Computed values

formula  system  functional  remark  Sharvin-corrected specific resistance [fΩ m²]  mean electron reflection probability [%]  area-normalised Landauer conductance, G/A [×10¹⁵ S/m²]
the Ni-rich antiphase boundary on (1 1 1) with displacement vector 1/2[1 -1 1] in CsCl-type NiAl  -  r²SCAN + Landauer transport  this method missed its lab check on pure metals' clean boundaries  0.284  23.4  0.8257
Σ35 (513)[11-2] symmetric tilt grain boundary in fcc Rh  -  r²SCAN + Landauer transport  this method missed its lab check  0.373  46.6  1.249
Rh2Si-terminated MnP-type RhSi(101) / 2.6 O atoms per nm² / Rh2Si-terminated MnP-type RhSi(101) junction  listed from the bottom up, close-packed rows parallel, the two leads aligned  r²SCAN + Landauer transport  this method missed its lab check on sharp joins of pure metals; an idealized interface; may not be converged; sensitive to the cell, as the crystal has few channels; a lower structure may exist  12.2  68.8  0.05662
W/TaN/W via interface, bcc W(110) on both sides, with 7 atomic planes of N-terminated rock-salt TaN(111)  listed from the bottom up, matched at 6:5:6 surface cells, strained by up to 1.3%, each crystal's close-packed rows turned from the last one's by 19° then 19°  PBEsol + Landauer transport  the same calculation in r2SCAN missed its lab check on sharp joins of pure metals; an idealized interface; a lower structure may exist  3.52  76.2  0.2165
the Σ13 (31-40)[0001] symmetric tilt grain boundary in hcp Zr  -  r²SCAN + Landauer transport  this method missed its lab check; may depend on the cell's size  2.72  56.7  0.2086
bcc W(110) / 4 atomic planes of W2N (fcc metal with ordered N in half of its octahedral holes)(001) / bcc W(110) junction  listed from the bottom up, matched at 8:3:8 surface cells, strained by up to 3%, each crystal's close-packed rows turned from the last one's by 8° then 8°  LAK + Landauer transport  the same calculation in r2SCAN missed its lab check on sharp joins of pure metals; an idealized interface; a layer is distorted or partly rebuilt; a lower structure may exist  2.94  67.6  0.2295
Σ13 (431)[-111] symmetric tilt grain boundary in rock-salt TiN  -  PBEsol + Landauer transport  the same calculation in r2SCAN missed its lab check on pure metals' clean boundaries  0.939  54.4  0.5793
fcc Rh(111) / 1 atomic plane of bcc W(110) / fcc Rh(111) junction  listed from the bottom up, matched at 6:5:6 surface cells, strained by up to 2.6%, each crystal's close-packed rows turned from the last one's by 19° then 19°, the two leads twinned  PBEsol + Landauer transport  the same calculation in r2SCAN missed its lab check on sharp joins of pure metals; an idealized interface; a layer is distorted or partly rebuilt  0.925  67.2  0.7266